MnCoNi2 [#47]
functional: DFT-PBE
D(E) averaged from about 0.4 eV below to about 0.4 eV above E_F: 1.248 states/eV per atom
largest atomic spin magnetic moment: 2.782 μ_B

Ta5NbC6 [#65]
functional: DFT-PBE
D(E) averaged from about 0.4 eV below to about 0.4 eV above E_F: 0.310 states/eV per atom

ZrPt3Se8 [#10], +1.6% biaxial strain in the (001) plane
functional: DFT (r2SCAN)
D(E) averaged from about 0.4 eV below to about 0.4 eV above E_F: 0.220 states/eV per atom

ScBP2 [#38], at 4 GPa
functional: TPSS
D(E) averaged from about 0.4 eV below to about 0.4 eV above E_F: 0.214 states/eV per atom

KAg3Se2 [#12], +2.4% biaxial strain in the (010) plane
functional: DFT-PBE
remark: doubtful
D(E) averaged from about 0.4 eV below to about 0.4 eV above E_F: 0.054 states/eV per atom

NbW3Se8 [#6]
functional: DFT (LDA)
D(E) averaged from about 0.4 eV below to about 0.4 eV above E_F: 0.366 states/eV per atom

Pb3Si5C4 [#156]
functional: DFT (LDA)
D(E) averaged from about 0.4 eV below to about 0.4 eV above E_F: 0.201 states/eV per atom

PdPt2Co3O6 [#12], at 16 GPa
functional: DFT (r2SCAN)
D(E) averaged from about 0.4 eV below to about 0.4 eV above E_F: 0.178 states/eV per atom